DFT results

ωB97M-V/SMD//B3LYP-D4 with no outer waters gives the [Sn(NH3)5]2+ cation in aqueous media (roughly square pyramidal, singlet) a lowest Wiberg bond order from Sn to ammonia of 0.29 and a highest Wiberg bond order from Sn to ammonia of 0.42.